Calculated properties

rhombohedral LaAlO₃ (space group R3̄c, no. 167), La monovacancy neighboring Si replacing Al (V_La–Si_Al), energetically preferred configuration in each charge state by HSE06 (remark: rough, as the host's stress is far from linear; the supercell may bias an open shell's anisotropy; not checked against measurements) -> ∂E^f/∂ε_biax, (001) plane, tensile ε > 0, q = -1, EF = VBM 165 meV/%, lowest slope of formation energy vs. tensile strain among defect orientations, uniaxial stress along [100], charge -1, Fermi level at the valence band maximum -20 meV/%, formation energy change per unit tensile strain under [100] uniaxial stress, highest value over orientations, q = -1, EF at the valence band maximum 69 meV/%
3C-SiC (space group F4̄3m, no. 216), F replacing C (F_C), total spin moment of 1 μB in the +2 charge state and 0 μB in the +1 charge state by HISS (remark: other motions may carry the capture; one vibration describes it poorly; such barriers missed their lab check, and real ones can be far lower) -> Eb (Marcus), electron capture, q = +2 0.03 eV
gas-phase dissociative ionization of Co(CO)₂(NO)(py) forming the Co(CO)₂(NO)⁺ ion and neutral pyridine plus 2 e⁻, py: pyridine by B2GP-PLYP-D3(BJ)//ωB97X-D3(BJ) (remark: not checked against measurements) -> thermochemical threshold Eth(0 K) 8.52 eV
TiO₂/ZrO₂ superlattice (rutile phase, (101) stacking), 1 and 3 cation planes in turn, stress-free, space group Pc, the ideal rutile cell's axes, single domain at 0 K and fixed strain by PBEsol (remark: the same calculation in r2SCAN+rVV10 missed its lab check; the cell is polar, so this may be a frozen ferroelectric's response; undoped rutile TiO2 comes out much too soft) -> isotropic average of the static dielectric tensor 40.7, out-of-plane static dielectric constant 45.8, zero-frequency relative permittivity along a 36.8, static κ along the b axis 41.9, static k value in the c direction 43.5
monoclinic ZrO₂, Ni replacing Zr (Ni_Zr), charge -1, spin 1/2, about C1 symmetry, nucleus: O with 1 Ni at 1.87 Å and 2 Zr at 2.06 to 2.14 Å, 1.87 Å from the atom with the most spin by DD-PBE0 on HSE06 geometries -> isotropic hyperfine interaction with the oxygen-17 nucleus -4.09 MHz, A_dip(¹⁷O) (A∥ = A_iso + 2A_dip) 4.91 MHz, ¹⁷O quadrupole coupling constant -5.87 MHz, spin-up minus spin-down electron count in the atom's Voronoi cell -0.037 electrons
an extra In atom in amorphous Ru72B28, relaxed from the largest voids, mean over sites by RPBE on r²SCAN geometries (remark: not checked against measurements; a learned potential made the glass) -> formation energy in the In-rich limit (bulk In reference) 1.67 eV
amorphous indium gallium oxide with an atomic In:Ga ratio of 1:1, O atom (bonded to 4 In; 3.15 Å from the defect) at an O vacancy (charge 0; the missing O was bonded to 2 In and 1 Ga; nearest metals Ga at 1.6 Å, In at 2.0 Å, In at 2.3 Å, In at 3.6 Å and In at 3.7 Å) by LAK on r²SCAN geometries (remark: such values missed their lab check; a learned potential made the glass) -> ¹⁷O C_Q -1.56 MHz
gas-phase dissociative ionization e⁻ + Hf(NH2)(NMe2) → Hf(NH2) + NMe2⁺ (rearranged) + 2 e⁻ by PBE0-D3(BJ)//ωB97X-D3(BJ) (remark: not checked against measurements) -> thermochemical threshold Eth(0 K) 9.73 eV
an α-In2Se3-type monolayer of AlInS3 (S-Al-S-In-S from the bottom), the polar form is the one with its fourfold metal below, uniform polarization reversal at fixed lattice, starting with the fourfold metal below and sixfold above, s is the path length over all atoms by r²SCAN+rVV10 (remark: not checked against measurements) -> voltage of the top-side vacuum with respect to the bottom-side vacuum at a path length s of 4.45 Å 1.78 V
ScAl (space group Pm3̄m, no. 221), K diffusing by the vacancy mechanism, replacing aluminum, with an aluminum-site vacancy as its partner by r2SCAN (remark: not checked against measurements) -> vacancy–solute binding energy, positive for attraction 0.56 eV
gaseous TiH3(SH), name: trihydrido(sulfanyl)titanium by binary-encounter-Bethe (BEB) theory on G0W0 levels//ωB97X-D3(BJ) (remark: not checked against measurements) -> peak total electron-impact ionisation cross-section 9.48 Å², peak position of the electron-impact ionization cross section 65 eV
wurtzite InN (space group P63mc), interstitial O, charge +1, 1 unpaired electron, no free-carrier scattering, 1e20 defects/cm³ by r²SCAN + T-matrix and Boltzmann transport (remark: this method missed its lab check on dopants that give free carriers; the defect's scattering is probably a little low; leaves out scattering by the defect's spin or reorientation; rough, as an atom is too loosely held to be harmonic) -> mode-averaged phonon-defect scattering rate at 0.5 THz with only the interatomic force constants (IFCs) perturbed 0.019 ns⁻¹, mode-averaged phonon-defect scattering rate at 1 THz with only the interatomic force constants (IFCs) perturbed 0.45 ns⁻¹, mode-averaged phonon-defect scattering rate at 1.5 THz with only the interatomic force constants (IFCs) perturbed 4.8 ns⁻¹, mode-averaged phonon-defect scattering rate at 2 THz with only the interatomic force constants (IFCs) perturbed 45 ns⁻¹, mode-averaged phonon-defect scattering rate at 3 THz with only the interatomic force constants (IFCs) perturbed 54 ns⁻¹, mode-averaged phonon-defect scattering rate at 4 THz with only the interatomic force constants (IFCs) perturbed 36 ns⁻¹
non-crystalline In–Ga–Zn oxide with [In]:[Ga]:[Zn] = 3:1:1, Ga atom (bonded to 5 O; 3.38 Å from the defect) at an O vacancy with one H 2.9 Å away (charge -1; as H on metal; the missing O was bonded to 2 In, 1 Ga and 1 Zn; the metals nearest to the vacant site are Ga at 1.4 Å, In at 2.0 Å, In at 2.2 Å, Zn at 2.4 Å and Ga at 3.2 Å) by r2SCAN (remark: such values missed their lab check; a learned potential made the glass; the structure isn't a minimum in HSE06; it may ionize in a larger cell; metals trap two of the electrons, and in HSE06 such forms are almost never as stable as charge +1) -> nuclear quadrupole coupling constant C_Q of ⁷¹Ga -10.1 MHz, asymmetry parameter of the nuclear quadrupole interaction 0.81
bare β-Si₃N₄ (101̄0) surface, C atom (bonded to 3 H and C; C-C 1.52 Å) of intact adsorbed ZnEt2, surface coverage 0.76 nm⁻² by r²SCAN+rVV10 (remark: at best metastable, as a reacted form is lower) -> bonded C–H distance 1.09 Å, z coordinate relative to the highest non-hydrogen atom of the slab without adsorbate 3.0 Å
association complex formed by GaH(CH₃)₂ and AlH₃ in the gas phase before they exchange ligands to yield GaH₂(CH₃) and AlH₂(CH₃), singlet spin state by ωB97M-V//ωB97X-D3(BJ) (remark: not checked against measurements) -> H_rel (298 K, separated reactants as zero) -120.5 kJ/mol
reaction Al(CH3)3* → Al(CH3)2* + CH3* on Al-terminated γ-TiAl(110) precovered with 6.6 I per nm², 1.37 nm² surface supercell by harmonic transition-state theory on optB88-vdW//rev-vdW-DF2 (remark: the same calculation in rev-vdW-DF2 missed its lab check on clean surfaces' barriers; the saddle has no imaginary mode on a rigid slab; the surface itself rearranges; the layer rearranges into a higher form than its reference, and a lower one may exist; may include a further rebuilding of the surface; getting through the layer probably has a higher barrier; may be too fast, as any rise to the separated fragments isn't counted) -> log₁₀ of the reaction probability per gas-surface collision at 300 °C, without blocking by the layer -21.1
conversion of surface-bound N₂O to surface-bound N₂ and one O adatom on Rh(111) with acac preadsorbed at an areal density of 1.9 nm⁻², 1.57 nm² cell, acac: acetylacetonate by rev-vdW-DF2 (remark: this method missed its lab check on clean surfaces' barriers) -> forward activation barrier from the adsorbed reactant 0.09 eV, Ea of the reverse step, with the products adsorbed apart as the reference 2.58 eV, ETS relative to the gas-phase reactant -0.55 eV
wurtzite GaN (space group P63mc), Mn on Ga's site next to interstitial H, charge 0, spin 5/2, about C3v symmetry, nucleus: Ga with 4 N at 1.93 to 1.95 Å, 3.85 Å from the atom with the most spin, mean of 3 alike by HSE06 (remark: the isotropic part lacks core polarization) -> isotropic hyperfine parameter a(⁶⁹Ga) -0.85 MHz, anisotropic part (A∥ − a_iso)/2 of the ⁶⁹Ga hyperfine interaction 0.28 MHz
SnO₂ with an amorphous structure, reaction Sn-O + HBr → Sn-Br + H-O of one molecule with one Sn-O bond, in the product, at one 1.98 Å Sn–O bond picked for a low product, with the attacked Sn bonded to 6 O, and the leaving O to 2 Sn at 125° to the bond by r²SCAN+rVV10 (remark: a learned potential made the glass; other bonds change too; the molecule falls apart with no barrier) -> internuclear distance r between the attacked tin and the leaving oxygen 3.63 Å, Sn–Br distance (attacked atom to the molecule's Br) 2.57 Å, Br–H distance (Br from the molecule, H the transferred atom) 2.54 Å, distance of the transferred hydrogen atom from the leaving oxygen atom 0.99 Å
rock-salt MgO with 1 Zr for Mg and 1 Mg vacancy in 16 formula units, lowest arrangement found, stress-free, space group I4/mmm, pseudocubic axes a ≤ b ≤ c by PBEsol on r²SCAN+rVV10 geometries (remark: not checked against measurements) -> average Born effective charge of O along the a axis -2.03 e, mean O BEC along b -2.03 e, average c-axis Born charge of oxygen -2.02 e
amorphous gallium zinc oxide with an atomic Ga:Zn ratio of 1:1, O atom (bonded to 2 Ga and 1 Zn; 3.49 Å from the defect) at interstitial H (charge +1; as a hydroxyl; nearest metals Ga at 2.4 Å, Ga at 2.5 Å, Zn at 2.8 Å, Zn at 2.8 Å and Ga at 3.0 Å) by LAK on r²SCAN geometries (remark: such values missed their lab check; a learned potential made the glass) -> ¹⁷O C_Q 5.14 MHz
Ti₂AlC (space group P6₃/mmc, no. 194), diffusion of interstitial Rh by r2SCAN -> magnetic moment of Rh in the lowest-energy state 0 Bohr magnetons, defect-induced volume change upon relaxation, lowest-energy state 9.5 Å³, shortest Rh-Al distance in the lowest-energy state 2.31 Å, shortest Rh-Ti distance in the lowest-energy state 2.60 Å
bare Cu(100) substrate, ordered monolayer of the carboxylic acid C13H23F3O2 (R-COOH → RCOO* + ½ H2, R = 12,12,12-trifluorododecyl), packing density 4.51 molecules/nm², 2 per supercell by BEEF-vdW on rev-vdW-DF2 geometries (remark: not checked against measurements) -> grafting energy per molecule from the vapour onto the ungrafted surface (favourable when negative) -1.52 eV, work function Φ of the uncoated substrate 4.73 eV
(100) surface of silicon, initially bare with p(2×2) buckled dimers, after addition of 13.5 fluorine atoms per square nanometer, one impact of a neutral 25 eV He atom, normal incidence, b(F) = 0.72 Å and b(Si) = 1.81 Å, with F 1.0 Å above and Si 0.2 Å below the top, Ts = 0 K by r²SCAN molecular dynamics (remark: one trajectory, not a mean) -> largest depth attained by He along the inward normal from the uppermost host atom (negative above it) 1.20 Å, distance of closest approach between the projectile and any F atom 0.96 Å, distance of closest approach between the projectile and any Si atom 1.26 Å, maximum recoil energy of any Si target atom 2.56 eV, maximum recoil energy of any F target atom 7.00 eV